Calculations on H-terminated Ge(111) (one H per top Ge) with 7.2 O per nm² adsorbed (1.25 nm² supercell) with RPBE//r2SCAN+rVV10 (remark: r2SCAN+rVV10 missed its lab check on level shifts) yield a shift of the vacuum level from the unmodified surface (against the potential deep in the slab) of 0.43 eV.

With RPBE//r2SCAN+rVV10, we obtain for β-Si3N4(10-10) with 4.5 NH2 and 4.5 NH per nm², after adsorbing 0.8 HF per nm² (1.32 nm² cell) a shift of the vacuum level from the unmodified surface (against the potential deep in the slab) of -0.11 eV.

With r2SCAN+rVV10, we obtain for formerly bare GaN(10-10) after exchanging 1.0 N per nm² for Br at 3 Br per N (0.99 nm² supercell) a shift of the vacuum level from the unmodified surface (against the potential deep in the slab) of 1.08 eV.